pyrochlore Nd$_{2}$Tc$_{2}$O$_{7}$ / r2SCAN / electron effective mass: 2.50 m_e
TbPtSn (Pnma, #62) / r2SCAN / Sn 5p orbital occupancy per atom: 2.9 / tin 5p band centre (filled states only, Fermi level at zero): -3.12 eV
MnTaO$_{5}$ (Pnma, #62) / r2SCAN+U / calculated density: 4.70 g/cm³
Ga$_{2}$Al (P4/mmm, #123) / r2SCAN / average QTAIM atomic volume of Ga: 20.6 Å^3 / average QTAIM atomic volume of Al: 12.2 Å^3